## Ca3SnH2 [Cmcm]
HSE06 results
calculated largest E$_g$ near the Fermi energy: 0.544 eV
calculated energy gap between occupied and unoccupied states: 0.544 eV

## α-gallium(III) nitride, P atom occupying a N lattice site (PN), 1 in 18
HSE06@PBE results
calculated largest E$_g$ near the Fermi energy: 2.670 eV
calculated energy gap between occupied and unoccupied states: 2.670 eV
measured: undoped GaN (P63mc): band gap 3.39 eV (bulk)

## zinc-blende ZnTe
r²SCAN results
calculated largest E$_g$ near the Fermi energy: 1.789 eV
calculated energy gap between occupied and unoccupied states: 1.789 eV
measured: band gap 2.3 eV (300 K)

## Al2PAs [P-4m2], neutral As vacancy, 32-atom cell
r²SCANh results
remark: doubtful
calculated largest E$_g$ near the Fermi energy: 0.619 eV

## CaCdF$_4$ [R$\bar{3}$m, No. 166], neutral F vacancy (VF) (next to 3 Ca and 1 Cd), 24-atom cell
PBE+D3(BJ) results
calculated largest E$_g$ near the Fermi energy: 3.914 eV
calculated energy gap between occupied and unoccupied states: 0.000 eV

## PbAs$_2$O$_6$ [P$\bar{3}$1m, No. 162], Ge atom occupying an As lattice site (GeAs), 1 in 6
RPBE results
calculated largest E$_g$ near the Fermi energy: 2.407 eV
calculated energy gap between occupied and unoccupied states: 0.000 eV

## altaite (lead(II) telluride), neutral O interstitial (O$_{i}$), 32-atom cell
PBE0 results
calculated largest E$_g$ near the Fermi energy: 1.834 eV
calculated energy gap between occupied and unoccupied states: 1.834 eV
measured: undoped PbTe (Fm-3m): band gap 0.31 eV (direct)

## YSc$_2$In$_2$N$_5$ [Cm, No. 8]
PBEsol results
calculated largest E$_g$ near the Fermi energy: 1.158 eV
calculated energy gap between occupied and unoccupied states: 1.158 eV